First-principles data

DD-r2SCAN gives fluorine replacing oxygen paired with a hafnium vacancy in m-HfO2 (most favourable atomic arrangement for each defect charge) (remark: not checked against measurements) a lowest principal value of the elastic dipole (positive if it expands the crystal) (charge -3, Fermi level at the valence band top) of 4.1 eV, a middle principal value of the elastic dipole (positive if it expands the crystal) (charge -3, Fermi level at the valence band top) of 6.6 eV and a highest principal value of the elastic dipole (positive if it expands the crystal) (charge -3, Fermi level at the valence band top) of 18.8 eV.

hybrid DFT (HSE06) predicts that chromium replacing gallium in monoclinic Ga2O3 (most favourable atomic arrangement for each defect charge) (remark: the supercell may bias an open shell's anisotropy; not checked against measurements) has a lowest principal value of the elastic dipole (positive if it expands the crystal) (charge +1, Fermi level at the valence band top) of -3.4 eV, a middle principal value of the elastic dipole (positive if it expands the crystal) (charge +1, Fermi level at the valence band top) of -2.5 eV and a highest principal value of the elastic dipole (positive if it expands the crystal) (charge +1, Fermi level at the valence band top) of -1.8 eV.

DFT (r2SCAN) gives cobalt replacing silicon in 4H-CSi (P63mc) (most favourable atomic arrangement for each defect charge) (remark: the spin is unsure; not checked against measurements) a lowest principal value of the elastic dipole (positive if it expands the crystal) (charge -1, Fermi level at the valence band top) of 2.4 eV, a middle principal value of the elastic dipole (positive if it expands the crystal) (charge -1, Fermi level at the valence band top) of 4.2 eV and a highest principal value of the elastic dipole (positive if it expands the crystal) (charge -1, Fermi level at the valence band top) of 8.0 eV.

DD-r2SCAN gives oxygen replacing nitrogen paired with silicon replacing aluminum in wurtzite AlN (most favourable atomic arrangement for each defect charge) (remark: the pair may not be bound; not checked against measurements) a lowest principal value of the elastic dipole (positive if it expands the crystal) (charge +2, Fermi level at the valence band top) of -11.1 eV, a middle principal value of the elastic dipole (positive if it expands the crystal) (charge +2, Fermi level at the valence band top) of -11.1 eV and a highest principal value of the elastic dipole (positive if it expands the crystal) (charge +2, Fermi level at the valence band top) of 7.5 eV.

DFT (r2SCAN) gives strontium replacing zirconium in monoclinic O2Zr (most favourable atomic arrangement for each defect charge) (remark: not checked against measurements) a lowest principal value of the elastic dipole (positive if it expands the crystal) (charge -2, Fermi level at the valence band top) of 10.3 eV, a middle principal value of the elastic dipole (positive if it expands the crystal) (charge -2, Fermi level at the valence band top) of 17.2 eV and a highest principal value of the elastic dipole (positive if it expands the crystal) (charge -2, Fermi level at the valence band top) of 24.5 eV.

DFT (r2SCAN) predicts that fluorine replacing oxygen paired with hydrogen in an interstitial position in alpha-Al2O3 (R-3c) (most favourable atomic arrangement for each defect charge) (remark: the pair may not be bound; not checked against measurements) has a lowest principal value of the elastic dipole (positive if it expands the crystal) (charge +2, Fermi level at the valence band top) of 2.3 eV, a middle principal value of the elastic dipole (positive if it expands the crystal) (charge +2, Fermi level at the valence band top) of 3.7 eV and a highest principal value of the elastic dipole (positive if it expands the crystal) (charge +2, Fermi level at the valence band top) of 26.3 eV.

DFT (r2SCAN) gives a nitrogen vacancy paired with hydrogen in an interstitial position in beta-N4Si3 (most favourable atomic arrangement for each defect charge) (remark: not checked against measurements) a lowest principal value of the elastic dipole (positive if it expands the crystal) (charge +2, Fermi level at the valence band top) of -0.6 eV, a middle principal value of the elastic dipole (positive if it expands the crystal) (charge +2, Fermi level at the valence band top) of 5.7 eV and a highest principal value of the elastic dipole (positive if it expands the crystal) (charge +2, Fermi level at the valence band top) of 9.4 eV.

DFT (r2SCAN) gives magnesium replacing gallium paired with fluorine in an interstitial position in wurtzite GaN (P63mc) (most favourable atomic arrangement for each defect charge) (remark: not checked against measurements) a lowest principal value of the elastic dipole (positive if it expands the crystal) (charge 0) of 11.8 eV, a middle principal value of the elastic dipole (positive if it expands the crystal) (charge 0) of 13.5 eV and a highest principal value of the elastic dipole (positive if it expands the crystal) (charge 0) of 20.5 eV.

hybrid DFT (HSE06) gives aluminum at a substitutional site paired with nickel in an interstitial position in diamond cubic Si (most favourable atomic arrangement for each defect charge) a lowest principal value of the elastic dipole (positive if it expands the crystal) (charge -1, Fermi level at the valence band top) of 4.1 eV, a middle principal value of the elastic dipole (positive if it expands the crystal) (charge -1, Fermi level at the valence band top) of 6.0 eV and a highest principal value of the elastic dipole (positive if it expands the crystal) (charge -1, Fermi level at the valence band top) of 7.1 eV.

DFT (r2SCAN) predicts that fluorine replacing oxygen in quartz (O2Si) (P3221) (most favourable atomic arrangement for each defect charge) (remark: not checked against measurements) has a lowest principal value of the elastic dipole (positive if it expands the crystal) (charge -1, Fermi level at the valence band top) of -3.4 eV, a middle principal value of the elastic dipole (positive if it expands the crystal) (charge -1, Fermi level at the valence band top) of -0.5 eV and a highest principal value of the elastic dipole (positive if it expands the crystal) (charge -1, Fermi level at the valence band top) of 4.0 eV.

DD-r2SCAN predicts that fluorine replacing oxygen paired with an oxygen vacancy in HfO4Zr (Pc) (ordered alloy, lowest-energy configuration for each charge state) (remark: not checked against measurements) has a lowest principal value of the elastic dipole (positive if it expands the crystal) (charge -3, Fermi level at the valence band top) of -4.3 eV, a middle principal value of the elastic dipole (positive if it expands the crystal) (charge -3, Fermi level at the valence band top) of 15.3 eV and a highest principal value of the elastic dipole (positive if it expands the crystal) (charge -3, Fermi level at the valence band top) of 22.1 eV.

DD-r2SCAN predicts that hydrogen in an interstitial position in GaInO4Zn (P2/m) (cation-ordered structure, lowest-energy configuration for each charge state) (remark: not checked against measurements) has a lowest principal value of the elastic dipole (positive if it expands the crystal) (charge +1, Fermi level at the valence band top) of 1.4 eV, a middle principal value of the elastic dipole (positive if it expands the crystal) (charge +1, Fermi level at the valence band top) of 4.5 eV and a highest principal value of the elastic dipole (positive if it expands the crystal) (charge +1, Fermi level at the valence band top) of 10.5 eV.

DFT-PBEsol predicts that phosphorus replacing arsenic paired with an arsenic vacancy in zinc-blende AsGa (F-43m) (at the global minimum of its migration energy profile) (remark: the same calculation in r2SCAN missed its lab check) has a lowest principal value of the elastic dipole (positive if it expands the crystal) (charge -1, Fermi level at the valence band top) of -18.7 eV, a middle principal value of the elastic dipole (positive if it expands the crystal) (charge -1, Fermi level at the valence band top) of -18.6 eV and a highest principal value of the elastic dipole (positive if it expands the crystal) (charge -1, Fermi level at the valence band top) of -6.3 eV.